- FeBi₂F₈ (010) in C2/m, 7.3 Å thin film: HISS (remark: doubtful: it includes the strain energy of another functional's geometry) surface energy γ 0.40 J/m2
- Ca₃CrN₃ (001) in Cmcm, 12.5 Å thin film: MS-B86bl (remark: doubtful: it includes the strain energy of another functional's geometry) surface energy γ 0.67 J/m2
- CsBi₂F₇ (100) in Cmmm, 10.9 Å thin film: HSE06 hybrid DFT surface energy γ 0.22 J/m2
- CdC4N2H4Cl2 in C2/m, (100) surface, 5.8 Å film: r2SCAN meta-GGA surface energy γ 0.08 J/m2
- Ba₂V₂O₇ (110) in C2/m, 6.2 Å thin film: HSE12s (remark: doubtful: it includes the strain energy of another functional's geometry) surface energy γ 0.49 J/m2
- SrCu₂SiS₄ (100) in I4̄2m, 12.3 Å thin film: DFT (PBEsol) surface energy γ 0.40 J/m2
- MnCo₃ (100) in I4/mmm, 5.2 Å thin film: MEAM (force field) surface energy γ 2.00 J/m2
- Ag₈Al (100) in I4/mmm, 12.8 Å thin film: EAM (force field) surface energy γ 1.09 J/m2
- MnFe₄Ni (010) in Amm2, 4.2 Å thin film: MEAM (force field) surface energy γ 2.23 J/m2
- K₂Ti₂O₅ (010) in C2/m, 7.5 Å thin film: vdW-DF3-opt1 (remark: doubtful: it includes the strain energy of another functional's geometry) surface energy γ 0.69 J/m2
- AlB2-type CrB₂ (101̄1) in P6/mmm, 3.9 Å thin film: BLYP+SOC (remark: doubtful: it includes the strain energy of another functional's geometry) surface energy γ 0.94 J/m2
- Hf₅Zn (110) in P4/mmm, 8.9 Å thin film: HSE06 hybrid DFT (remark: doubtful: it includes the strain energy of another functional's geometry) surface energy γ 1.78 J/m2
- IrNi (101̄0) in R3̄m, 5.3 Å thin film: DFT (PBEsol) surface energy γ 2.89 J/m2
- Au₃In₃Sb (112̄0) in R3̄, 8.3 Å thin film: DFT (PBEsol) surface energy γ 0.38 J/m2
- In₂AlP₃ (110) in Cmc2₁, 11.9 Å thin film: DFT-LDA (remark: doubtful: it includes the strain energy of another functional's geometry) surface energy γ 0.76 J/m2
- U2W in I4/mmm, (100) surface, 8.5 Å film: HSE12s (remark: doubtful: it includes the strain energy of another functional's geometry) surface energy γ 2.27 J/m2
- Co4Ni3 in P63/m, (0001) surface, 4.0 Å film: PET-OMat-S (machine-learned potential) surface energy γ 2.01 J/m2
- Nb₅S₂ (110) in I4/mmm, 11.8 Å thin film: DFT (PBEsol) surface energy γ 1.72 J/m2
- TaW4Mo in P-3m1, (11-20) surface, 11.2 Å film: PET-OMAD-S (machine-learned potential) surface energy γ 3.32 J/m2
- BaAg₂GeS₄ (001) in I222, 15.9 Å thin film: r2SCAN meta-GGA surface energy γ 0.36 J/m2
- Y3PdZn3Ge2 in P-62m, (10-10) surface, 5.9 Å film: PET-OMat-S (machine-learned potential) surface energy γ 1.20 J/m2
- Mg₃Pd₂In (110) in P4/mmm, 4.4 Å thin film: rev-vdW-DF2 (remark: doubtful: it includes the strain energy of another functional's geometry) surface energy γ 1.02 J/m2
- InAlSb2 in P-4m2, (100) surface, 20.2 Å film: HSE06 hybrid DFT surface energy γ 0.51 J/m2
- MgGa (001) in Cmcm, 10.3 Å thin film: PET-MAD-S 1.6 (machine-learned potential) surface energy γ 0.98 J/m2
- Fe₅Ni (010) in C2/m, 3.6 Å thin film: PBEsol+SOC (remark: not the ground state) surface energy γ 2.83 J/m2
- ordered Ga₀.₆Al₀.₄P₀.₆Sb₀.₄ (112̄0) in R3m, 8.1 Å thin film: DFT (PBEsol) surface energy γ 0.60 J/m2
- Ag₂GaS₃ (010) in Cc, 17.9 Å thin film: PET-OMat-S (machine-learned potential) surface energy γ 0.35 J/m2
- ordered Rb₀.₂Na₀.₈I (010) in C2/m, 9.3 Å thin film: DFT-LDA (remark: doubtful: it includes the strain energy of another functional's geometry) surface energy γ 0.27 J/m2
- CoCu₃Al₆ (112̄0) in P3m1, 4.1 Å thin film: WC (remark: doubtful: it includes the strain energy of another functional's geometry) surface energy γ 1.63 J/m2
- Al₅NAs₄ (010) in Cm, 7.7 Å thin film: DFT-LDA (remark: doubtful: it includes the strain energy of another functional's geometry) surface energy γ 0.79 J/m2
- SrNi₂P₂ (100) in I4/mmm, 11.7 Å thin film: HISS (remark: doubtful: it includes the strain energy of another functional's geometry) surface energy γ 0.99 J/m2
- MgCN₂ (112̄0) in R3̄m, 8.2 Å thin film: PET-OMat-S (machine-learned potential) surface energy γ 0.69 J/m2